Simulation summary

bare Rh(111), ordered monolayer of the sulfonic acid C6H6O3S (R-SO3H → RSO3* + ½ H2, R = phenyl) by BEEF-vdW on rev-vdW-DF2 geometries (remark: this kind of calculation missed its lab check) → most stable coverage by energy per molecule (among 3.22, 4.02 and 4.6) 4.02 molecules/nm²
SiO2 (amorphous, surface OH: 4.1 nm⁻²), band of the Si-O stretch of OH bonded to Si (mixed with the motion of the slab's own bonds; the lower in wavenumber of 2 such; 4 modes per cell) at the reacting site before the step O-H* + SiMe3(NEt2) → O-SiMe2(NEt2)* + CH4, slab model with a cell area of 1.5 nm² by r²SCAN+rVV10 (remark: such values missed their lab check in r2SCAN+rVV10; one small patch, and a learned potential made the glass) → intensity-weighted harmonic frequency ΣI_iω_i/ΣI_i 964 cm^-1, harmonic wavenumber after deuteration (H → D) 918 cm^-1
polar orthorhombic (Pca21) ZrO2 with Ti on 12.5% of the cation sites, clamped to the polar phase's (001) plane at -2% biaxial strain, in its own lowest orientation, one quasi-random Zr28Ti4O64 cell by r²SCAN+rVV10 → mean Ti charge state from Bader partitioning, positive for electron loss 2.35 e, mean Zr charge state from Bader partitioning, positive for electron loss 2.69 e, mean O charge state from Bader partitioning, positive for electron loss -1.32 e
C (Fd-3m, cubic), substitutional aluminum neighboring substitutional oxygen, charge -2, spin 1/2, about C1 symmetry, nucleus: C with 3 C at 1.47 to 1.54 Å and 1 Al at 2.21 Å, 2.92 Å from the atom with the most spin by HSE06 hybrid DFT → ¹³C isotropic hyperfine parameter a_iso 29.6 MHz, ¹³C anisotropic hyperfine parameter b (A∥ = a + 2b) 4.81 MHz, Voronoi atomic spin population ρ 0.038 electrons, s contribution to the site's PAW-sphere spin magnetisation 0.005 electrons, atomic p spin population ρ_p (PAW sphere) 0.024 electrons